{"formula": "Ti", "sg": "Im-3m", "xc": "LDA", "average DOS within approximately ±0.4 eV of the Fermi level [states/eV per atom]": 2.061}
{"formula": "Fe₂Ni₃ intermetallic", "sg": "R3̄m, no. 166", "case": "Mn replacing Ni (next to 12 Ni), 16.7% Mn doping", "xc": "LDA", "average DOS within approximately ±0.4 eV of the Fermi level [states/eV per atom]": 1.422, "spin polarisation near the Fermi level [%]": -28.85, "net magnetic moment of the simulation cell (spin only) [μ_B]": 12.42, "largest on-site spin moment [μ_B]": 2.509}
{"formula": "tantalum tungsten selenide TaWSe₄", "sg": "P6̄m2, no. 187", "xc": "PBEsol", "average DOS within approximately ±0.4 eV of the Fermi level [states/eV per atom]": 0.371}
{"formula": "strontium titanium tantalum oxide Sr₂TiTaO₆", "sg": "P4/mmm, no. 123", "case": "Na replacing Sr, substitution level 1/8", "xc": "PBE", "remark": "doubtful", "average DOS within approximately ±0.4 eV of the Fermi level [states/eV per atom]": 0.196}
{"formula": "CaPd₅ intermetallic", "sg": "P6/mmm, no. 191", "case": "Ag replacing Pd (8-fold site), substitution level 1/30", "xc": "LDA", "average DOS within approximately ±0.4 eV of the Fermi level [states/eV per atom]": 0.797}
{"formula": "hafnium niobium nitride Hf₃NbN₄", "sg": "Pm3̄m, no. 221", "case": "Se replacing N (next to 4 Hf and 2 Nb), 25% Se doping", "xc": "r2SCAN", "average DOS within approximately ±0.4 eV of the Fermi level [states/eV per atom]": 0.426}
{"formula": "TaNb₃S₄Se₄", "sg": "P3m1, no. 156", "case": "vanadium replacing Nb (site 2 of 3), substitution level 1/9", "xc": "optB88-vdW", "remark": "doubtful", "average DOS within approximately ±0.4 eV of the Fermi level [states/eV per atom]": 0.678, "spin polarisation near the Fermi level [%]": -1.35}
{"formula": "Ni2MnIn", "sg": "Fm-3m", "case": "neutral Mn-on-Ni antisite, 32-atom cell", "xc": "r2SCAN", "average DOS within approximately ±0.4 eV of the Fermi level [states/eV per atom]": 0.582, "spin polarisation near the Fermi level [%]": -38.71, "net magnetic moment of the simulation cell (spin only) [μ_B]": 41.93, "largest on-site spin moment [μ_B]": 3.912}
{"formula": "Ba2TiRuO6", "sg": "P4/mmm", "case": "H substituting for O (next to 1 Ru and 1 Ti), 16.7% H", "xc": "LDA (VWN)", "average DOS within approximately ±0.4 eV of the Fermi level [states/eV per atom]": 0.299, "net magnetic moment of the simulation cell (spin only) [μ_B]": 0.000, "largest on-site spin moment [μ_B]": 0.000}
{"formula": "TiNbRu₄Al₂ intermetallic", "sg": "R3̄m, no. 166", "case": "Zn replacing Al, substitution level 1/8", "xc": "r2SCAN+D3(BJ)+SOC", "remark": "doubtful", "average DOS within approximately ±0.4 eV of the Fermi level [states/eV per atom]": 0.522}
{"formula": "Hf₂CN", "sg": "R3̄m, no. 166", "case": "P replacing C, substitution level 1/7", "xc": "PBEsol", "average DOS within approximately ±0.4 eV of the Fermi level [states/eV per atom]": 0.226}
{"formula": "AlNbCSi", "sg": "R3m, no. 160", "case": "neutral Si monovacancy, simulation box of 28 atoms", "xc": "PBEsol", "average DOS within approximately ±0.4 eV of the Fermi level [states/eV per atom]": 0.335}
{"formula": "ordered Sn₀.₅Ge₀.₂₅Si₀.₂₅", "sg": "Pmm2, no. 25", "case": "As replacing Sn (next to 2 Ge and 2 Sn), 25% As doping", "xc": "PBEsol", "average DOS within approximately ±0.4 eV of the Fermi level [states/eV per atom]": 0.338}
{"formula": "ordered PtSi₀.₂₅Ge₀.₇₅", "sg": "Pm, no. 6", "xc": "PBE", "average DOS within approximately ±0.4 eV of the Fermi level [states/eV per atom]": 0.266}
{"formula": "zirconium molybdenum sulfide ZrMoS₄", "sg": "R3m, no. 160", "case": "Ta replacing Zr, substitution level 1/4", "xc": "GFN1-xTB (tight binding)", "average DOS within approximately ±0.4 eV of the Fermi level [states/eV per atom]": 0.260}
{"formula": "nickel monoaluminide", "sg": "R3̄m, no. 166", "case": "Co replacing Ni, substitution level 1/16", "xc": "PBE+rVV10L", "average DOS within approximately ±0.4 eV of the Fermi level [states/eV per atom]": 0.552}
{"formula": "Hf₄CN₃", "sg": "Pm3̄m, no. 221", "case": "O replacing N, substitution level 1/12", "xc": "PBE", "average DOS within approximately ±0.4 eV of the Fermi level [states/eV per atom]": 0.275}
{"formula": "Si₆CSn₃Ge₂", "sg": "Cm, no. 8", "xc": "PBE", "average DOS within approximately ±0.4 eV of the Fermi level [states/eV per atom]": 0.343}
{"formula": "platinum palladium nickel silicide PtPdNi₂Si₄", "sg": "Pm, no. 6", "xc": "BLYP", "average DOS within approximately ±0.4 eV of the Fermi level [states/eV per atom]": 0.301}
{"formula": "Al₂Ir intermetallic", "sg": "P4/mmm, no. 123", "xc": "r2SCAN", "average DOS within approximately ±0.4 eV of the Fermi level [states/eV per atom]": 0.271}
{"formula": "V6AlSb", "sg": "Pm-3", "xc": "vdW-DF", "average DOS within approximately ±0.4 eV of the Fermi level [states/eV per atom]": 1.204}
{"formula": "tantalum tungsten nitride TaW₂N₃", "sg": "P6̄m2, no. 187", "case": "neutral Ta monovacancy, simulation box of 24 atoms", "xc": "PBE", "average DOS within approximately ±0.4 eV of the Fermi level [states/eV per atom]": 0.319}
{"formula": "Hf2Ti2C3N", "sg": "R-3m", "xc": "PBE", "average DOS within approximately ±0.4 eV of the Fermi level [states/eV per atom]": 0.160}
{"formula": "KInSn intermetallic", "sg": "F4̄3m, no. 216", "xc": "PBE+D3", "average DOS within approximately ±0.4 eV of the Fermi level [states/eV per atom]": 0.169}